- O interstitial defect in a low-density amorphous InGaZnO4 network (5.53 g cm⁻³), site-averaged value: HISS (remark: a learned potential made the glass; not checked against measurements, and a related check on crystals missed) (0/2−) transition level below the conduction band 1.51 eV, (0/2−) transition level above the valence band 1.90 eV